First-principles data

compound  system  theory  remark  result
bare W(110) slab  F atom (in F5W; bonded to W, and to W of the surface; one of 4 alike) of the adsorbed product of the step WF6 → WF5* + F*, 0.88 nm⁻² coverage  r2SCAN ΔSCF on r2SCAN+rVV10 geometries  its lab check passed, but had no case like this; the product may have lower forms  binding energy E$_{b}$ of the fluorine 1s level with respect to the Fermi energy after calibration to one experimental line 684.47 eV
fluorinated wurtzite ZnO(10-10), with 11.9 F per nm²  surface F atom (bonded to 2 Zn, and to Mo of the adsorbate; 0.1 Å below the adsorbate-free surface's top heavy atom) beside reacted MoO2Cl2 (split into ClMoO2 (on F, O and Zn) and Cl (on Zn)), 0.75 nm⁻² coverage  PBEsol ΔSCF on r2SCAN+rVV10 geometries  its lab check passed, but had no case like this; the surface is metastable, as it has a lower form; other products may be lower  F 1s binding energy (referenced to the vacuum level of the adsorbate-free surface, calibrated to one measured line) 691.37 eV
gaseous iodine pentafluoride (IF5)  F atom (bonded to I; F-I 1.83 Å), isolated molecular species  PBEsol ΔSCF on r2SCAN+rVV10 geometries  -  F 1s CEBE (vs. vacuum, calibrated to one measured line) 693.79 eV; F 1s core-level shift with respect to H-bound F in gaseous HF -0.52 eV
bare, unpassivated ($\bar{1}$11) surface of the monoclinic polymorph of HfO$_{2}$  F atom (in C4F5; bonded to C; F-C 1.30 Å; one of 2 alike) of reacted hexafluorobutadiene (split into C4F5 (on Hf and O) and F (on Hf)), 0.76 nm⁻² coverage  r2SCAN ΔSCF on r2SCAN+rVV10 geometries  its lab check passed, but had no case like this; other products may be lower  F 1s binding energy (referenced to the vacuum level of the adsorbate-free surface, calibrated to one measured line) 693.67 eV
bare Mo(110) slab  F atom (bonded to Mo, and to Mo of the surface; F-Mo 1.96 Å, F-surface Mo 2.23 Å; one of 2 alike) of intact adsorbed MoF6, 0.89 nm⁻² coverage  r2SCAN ΔSCF on r2SCAN+rVV10 geometries  its lab check passed, but had no case like this; at best metastable, as a reacted form is lower  binding energy E$_{b}$ of the fluorine 1s level with respect to the Fermi energy after calibration to one experimental line 684.96 eV
α-cristobalite-type SiO$_{2}$(101) with 4.9 CH$_{3}$/nm² attached to surface silicon atoms  F atom (bonded to C of the surface) of reacted ClF3 (split into ClF (with no bond to the surface), CH3F (with CH3 from the slab, with no bond to the surface) and F (on Si)), 0.61 nm⁻² coverage  HSE06 ΔSCF on r2SCAN+rVV10 geometries  its lab check passed, but had no case like this; other products may be lower  F 1s binding energy (referenced to the vacuum level of the adsorbate-free surface, calibrated to one measured line) 691.41 eV
bare Ru(0001) slab  F atom (bonded to S; one of 2 alike) of intact adsorbed SF4, 0.99 nm⁻² coverage  RPBE ΔSCF on r2SCAN+rVV10 geometries  its lab check passed, but had no case like this; at best metastable, as a reacted form is lower  binding energy E$_{b}$ of the fluorine 1s level with respect to the Fermi energy after calibration to one experimental line 684.41 eV
clean anatase TiO$_{2}$(101)  F atom (in F5Mo; bonded to Mo, and to Ti of the surface; one of 2 alike) of reacted MoF6 (split into F5Mo (on O and Ti) and F (on Ti)), 0.86 nm⁻² coverage  HSE06 ΔSCF on r2SCAN+rVV10 geometries  its lab check passed, but had no case like this; other products may be lower  F 1s binding energy (referenced to the vacuum level of the adsorbate-free surface, calibrated to one measured line) 690.92 eV
amorphous InGaZnO$_{4}$ bearing 6.9 OH groups per square nanometer  F atom (bonded to W, and to In of the surface; one of 2 alike) of intact adsorbed WF6, 0.86 nm⁻² coverage  r2SCAN ΔSCF on r2SCAN+rVV10 geometries  its lab check passed, but had no case like this; one small patch, and a learned potential made the glass; the surface is metastable, as it has a lower form; a bond of the surface opens  F 1s binding energy (referenced to the vacuum level of the adsorbate-free surface, calibrated to one measured line) 689.79 eV
gaseous 2,2,2-trifluoroethanol (CF3CH2OH)  F atom (bonded to C; one of 3 alike), isolated molecular species  PBEsol ΔSCF on r2SCAN+rVV10 geometries  -  F 1s CEBE (vs. vacuum, calibrated to one measured line) 694.17 eV; F 1s core-level shift with respect to H-bound F in gaseous HF -0.14 eV
surface-hydroxylated (0001) α-Al$_{2}$O$_{3}$ (areal density of bridging OH = 15.3 nm⁻²)  F atom (bonded to Si; accepting 2 H bonds from O; one of 4 alike) of intact adsorbed SiF4, 0.73 nm⁻² coverage  HSE06 ΔSCF on r2SCAN+rVV10 geometries  its lab check passed, but had no case like this; a bond of the surface opens  F 1s binding energy (referenced to the vacuum level of the adsorbate-free surface, calibrated to one measured line) 690.09 eV
uncovered (111) face of CoSi$_{2}$ with a terminal silicon–cobalt–silicon trilayer  F atom (bonded to Ti; F-Ti 1.76 Å) of intact adsorbed TiF4, 0.91 nm⁻² coverage  PBEsol ΔSCF on r2SCAN+rVV10 geometries  its lab check passed, but had no case like this  binding energy E$_{b}$ of the fluorine 1s level with respect to the Fermi energy after calibration to one experimental line 684.55 eV
β-Si3N4(0001) with 6.0 NH2 and 6.0 NH per nm²  F atom (bonded to Hf; one of 2 alike) of intact adsorbed HfF4, coverage 0.67 per nm²  HSE06 ΔSCF on r2SCAN+rVV10 geometries  its lab check passed, but had no case like this  F 1s binding energy (referenced to the vacuum level of the adsorbate-free surface, calibrated to one measured line) 689.59 eV
bare Ir(111) slab  F atom (bonded to S; F-S 1.57 Å; one of 2 alike) of intact adsorbed SF4, 0.98 nm⁻² coverage  PBEsol ΔSCF on r2SCAN+rVV10 geometries  its lab check passed, but had no case like this; at best metastable, as a reacted form is lower  binding energy E$_{b}$ of the fluorine 1s level with respect to the Fermi energy after calibration to one experimental line 686.28 eV
Si(111), with one H on each top Si atom  F atom (in ClF, which has no bond to the surface; bonded to Cl) of reacted ClF3 (split into ClF (with no bond to the surface) and 2 × F (on Si)), coverage 0.87 per nm²  r2SCAN ΔSCF on r2SCAN+rVV10 geometries  other products may be lower; less sure, as electrons probably drifted into a level that the hole pulls down; a charge-transfer final state, so the main line may lie higher  F 1s binding energy (referenced to the vacuum level of the adsorbate-free surface, calibrated to one measured line) 689.53 eV
gaseous tetrafluoroethylene (C2F4)  F atom (bonded to C; one of 4 alike), isolated molecular species  HSE06 ΔSCF on r2SCAN+rVV10 geometries  -  F 1s CEBE (vs. vacuum, calibrated to one measured line) 694.91 eV; F 1s core-level shift with respect to H-bound F in gaseous HF 0.60 eV
a-SiO$_{2}$-coated a-InGaZnO$_{4}$  added F atom (bonded to 2 In at 2.10 to 2.17 Å with an angle of 175°; 1.3 Å into the amorphous InGaZnO4 from the interface) at an O vacancy with added 2 F (charge 0; 1.3 Å into the amorphous InGaZnO4 from the interface) in a stack  r2SCAN ΔSCF on HSE06 geometries  atoms' shifts narrowly missed their lab check; one small model of the interface  F 1s BE vs. amorphous InGaZnO$_{4}$ VBM (calibrated to one measured line) 683.24 eV
clean (110)-oriented RuAl surface  F atom (in CF; bonded to C) of reacted CF2 (split into CF (on Ru) and F (on Al)), 1.00 nm⁻² coverage  PBEsol ΔSCF on r2SCAN+rVV10 geometries  its lab check passed, but had no case like this; other products may be lower  binding energy E$_{b}$ of the fluorine 1s level with respect to the Fermi energy after calibration to one experimental line 685.95 eV
hydroxylated m-ZrO$_{2}$($\bar{1}$11) slab with 4.5 bridge-bonded OH per nm² of surface  F atom (in C2F3O2; bonded to C; one of 3 alike) of the adsorbed product of the step OH* + CF3COOH → O2CCF3* + H2O, 0.75 nm⁻² coverage  r2SCAN ΔSCF on r2SCAN+rVV10 geometries  its lab check passed, but had no case like this; the product may have lower forms  F 1s binding energy (referenced to the vacuum level of the adsorbate-free surface, calibrated to one measured line) 693.10 eV
clean C54 TiSi$_{2}$(001) surface  F atom (bonded to Ti of the surface) of reacted octafluorocyclobutane (split into F (on Ti), C4F5 (on Ti) and 2 × F (on Si and Ti)), 0.64 nm⁻² coverage  r2SCAN ΔSCF on r2SCAN+rVV10 geometries  its lab check passed, but had no case like this; the thin slab distorts; the surface is metastable, as it has a lower form; other products may be lower  binding energy E$_{b}$ of the fluorine 1s level with respect to the Fermi energy after calibration to one experimental line 683.57 eV
gaseous hexafluoroacetylacetone (enol) (Hhfac)  F atom (bonded to C; F-C 1.34 Å; one of 3 alike), isolated molecular species  RPBE ΔSCF on r2SCAN+rVV10 geometries  -  F 1s CEBE (vs. vacuum, calibrated to one measured line) 694.30 eV; F 1s core-level shift with respect to H-bound F in gaseous HF -0.01 eV
clean (110)-oriented NiAl surface  F atom (bonded to 2 Al of the surface) of reacted CF2 (split into CF (on Al and Ni) and F (on Al)), 1.08 nm⁻² coverage  PBEsol ΔSCF on r2SCAN+rVV10 geometries  its lab check passed, but had no case like this; other products may be lower  binding energy E$_{b}$ of the fluorine 1s level with respect to the Fermi energy after calibration to one experimental line 684.87 eV
clean (10$\bar{1}$0)-oriented AlN surface  F atom (bonded to Al of the surface) of reacted HF (split into F (on Al) and H (on N)), 1.08 nm⁻² coverage  HSE06 ΔSCF on r2SCAN+rVV10 geometries  its lab check passed, but had no case like this; other products may be lower  F 1s binding energy (referenced to the vacuum level of the adsorbate-free surface, calibrated to one measured line) 689.13 eV
bare Cu(111) slab  F atom (bonded to Al) of intact adsorbed AlF3, 1.14 nm⁻² coverage  r2SCAN ΔSCF on r2SCAN+rVV10 geometries  its lab check passed, but had no case like this  binding energy E$_{b}$ of the fluorine 1s level with respect to the Fermi energy after calibration to one experimental line 684.22 eV